DFT results

Pr2Ni2I (space group P6_3/mmc) was studied in DFT-r2SCAN (remark: 4f moments left out; the magnetic order is undecided), where its net spin moment equals 0.1 μB per atom.
scandium(III) telluride (space group C2/m) was studied in r2SCAN+rVV10, where its ΔE_f equals -1.4 eV per atom.
Nb2RuMo2Te4 (space group P4/m) was studied in DFT-r2SCAN (remark: the magnetic order is undecided), where its net spin moment equals 0.1 μB per atom.
Within DFT-HSE06, Ag16Cd7Mn2Sn7Te24S6I2 (space group Cm) is found to have a computed energy band gap of 0.5 eV.
Within derived from HSE06, and from the study of self-trapping (r2SCAN+rVV10, with the carrier's self-interaction removed), with any spin-orbit correction, VSbO5 (space group C2/c) is found to have a computed energy gap, corrected for any spin-orbit coupling, minus the depth of the self-trapped electron state below the CBM of 2.84 eV.
Within DFT-r2SCAN, skutterudite PrRu4As12 is found to have a ΔE_f of -0.5 eV per atom.
MgCdZn2Be4Te8 (space group P-4) was studied in a fit to the RPA's screening (on r2SCAN's bands), where its screening parameter equals 1.17 Å⁻¹.
Within DFT-PBEsol, the (11-20) surface of hexagonal zirconium monoxide (space group P-62m) is found to have a surface energy per unit area of 1.7 J m⁻².
Ba3Tm4O9 (space group R32) was studied in DFT-HSE06 (remark: 4f levels left out), where its computed direct band gap equals 4.86 eV.
Sr2Rh3 (space group Cmce) was studied in DFT-r2SCAN, where its mean atomic volume equals 22 A^3/atom.
MgFeTa4O12 (space group Cmmm) was studied in DFT-r2SCAN, where its G-modulus equals 95 GPa and its elastic modulus equals 247 GPa.
Within DFT-r2SCAN, Y5Ta2O12 (space group C2/m) is found to have a ΔE_f of -3.6 eV per atom.